Calculated properties

crystal  symmetry  system  theory  result  experiment
ordered Mg0.25Cd0.5Hg0.25S  I-42m, tetragonal  -  r2SCAN+D3(BJ)  absorption edge at α = 10 μm⁻¹ 2.977 eV; reflectance at 589 nm 19.78 %; n at 589 nm 2.575; imaginary part of the refractive index at 589 nm 0.242; n at 193 nm 2.415; imaginary part of the refractive index at 193 nm 1.400  -
Mg6STe5  P3m1, trigonal  -  DFT (r2SCAN)  absorption edge at α = 10 μm⁻¹ 4.109 eV; reflectance at 589 nm 16.95 %; n at 589 nm 2.400; imaginary part of the refractive index at 589 nm 0.000; n at 193 nm 1.929; imaginary part of the refractive index at 193 nm 2.148  -
MgSr2AsPO8  R3m, rhombohedral  -  DFT (r2SCAN)  absorption edge at α = 10 μm⁻¹ 6.105 eV; reflectance at 589 nm 8.044 %; n at 589 nm 1.792; imaginary part of the refractive index at 589 nm 0.000; n at 193 nm 2.161; imaginary part of the refractive index at 193 nm 0.211  -
SiO2 (silicon dioxide)  P6_322, hexagonal  -1.6% axial strain in the [11-20] direction  DFT (r2SCAN)  absorption edge at α = 10 μm⁻¹ 8.515 eV; reflectance at 589 nm 3.410 %; n at 589 nm 1.453; imaginary part of the refractive index at 589 nm 0.000; n at 193 nm 1.564; imaginary part of the refractive index at 193 nm 0.000  unstrained SiO2 (quartz, P3121): refractive index = 1.544 (optical frequencies)
YScIn2N4  I-4m2  on the lattice of YScGa2N4  r2SCANh  absorption edge at α = 10 μm⁻¹ 4.094 eV; reflectance at 589 nm 21.32 %; n at 589 nm 2.715; imaginary part of the refractive index at 589 nm 0.000; n at 193 nm 3.032; imaginary part of the refractive index at 193 nm 1.725  -
Mg2SiO4 (magnesium orthosilicate)  P-3m1, trigonal  -  SOGGA  absorption edge at α = 10 μm⁻¹ 5.880 eV; reflectance at 589 nm 7.381 %; n at 589 nm 1.746; imaginary part of the refractive index at 589 nm 0.000; n at 193 nm 2.012; imaginary part of the refractive index at 193 nm 0.200  Mg2SiO4 (olivine): refractive index = 1.651 (at 589 nm, mean index)
PbLaAgSe3  P21/m  -  hybrid DFT (HSE06)  absorption edge at α = 10 μm⁻¹ 2.817 eV; reflectance at 589 nm 29.48 %; n at 589 nm 3.376; imaginary part of the refractive index at 589 nm 0.033; n at 193 nm 1.649; imaginary part of the refractive index at 193 nm 1.974  -
SrTaNO2  Pmc21  -  hybrid DFT (HSE06)  absorption edge at α = 10 μm⁻¹ 3.923 eV; n at 589 nm 2.399; imaginary part of the refractive index at 589 nm 0.001; n at 193 nm 2.252  -
GaAgOS  P2_1/c, monoclinic  -  HSE03  absorption edge at α = 10 μm⁻¹ 3.397 eV; reflectance at 589 nm 18.50 %; n at 589 nm 2.506; imaginary part of the refractive index at 589 nm 0.088; n at 193 nm 2.436; imaginary part of the refractive index at 193 nm 1.515  -
AlHg2CuTe4  Pmn2_1, orthorhombic  -  DFT-PBEsol  absorption edge at α = 10 μm⁻¹ 1.704 eV; reflectance at 589 nm 41.43 %; n at 589 nm 4.091; n at 193 nm 1.357; imaginary part of the refractive index at 193 nm 2.094  -
BaSrSb2O6  Cm  on the lattice of BaSrBi2O6  DFT (r2SCAN)  absorption edge at α = 10 μm⁻¹ 2.102 eV; reflectance at 589 nm 30.13 %; n at 589 nm 3.360; imaginary part of the refractive index at 589 nm 0.478; n at 193 nm 1.988; imaginary part of the refractive index at 193 nm 0.943  -
monoclinic TaBiBa2O6  -  [001] axis strained by +1.5%, remaining dimensions unchanged  CAM-B3LYP  absorption edge at α = 10 μm⁻¹ 6.796 eV; reflectance at 589 nm 10.78 %; n at 589 nm 1.978; imaginary part of the refractive index at 589 nm 0.000; n at 193 nm 2.429; imaginary part of the refractive index at 193 nm 0.011  -
HfGeO4 (hafnium germanate)  C2/m, monoclinic  -  DFT-PBEsol  absorption edge at α = 10 μm⁻¹ 4.687 eV; reflectance at 589 nm 12.20 %; n at 589 nm 2.074; imaginary part of the refractive index at 589 nm 0.000; n at 193 nm 2.525; imaginary part of the refractive index at 193 nm 1.007  -
Pb3Te2Br2  C2/m, monoclinic  biaxially strained by +1.5% in the (001) plane, cell otherwise fixed  DFT (r2SCAN)  absorption edge at α = 10 μm⁻¹ 2.029 eV; reflectance at 589 nm 39.47 %; n at 589 nm 4.286; imaginary part of the refractive index at 589 nm 0.619; n at 193 nm 0.943; imaginary part of the refractive index at 193 nm 1.104  -
Cs2TlCl5  I4mm  -  hybrid DFT (HSE06)  absorption edge at α = 10 μm⁻¹ 4.252 eV; reflectance at 589 nm 6.509 %; n at 589 nm 1.685; imaginary part of the refractive index at 589 nm 0.000; n at 193 nm 1.810; imaginary part of the refractive index at 193 nm 0.922  -
TiPbAs2O8  P-3, trigonal  -  hybrid DFT (HSE06)  absorption edge at α = 10 μm⁻¹ 4.546 eV; reflectance at 589 nm 12.97 %; n at 589 nm 2.126; imaginary part of the refractive index at 589 nm 0.000; n at 193 nm 2.027; imaginary part of the refractive index at 193 nm 0.857  -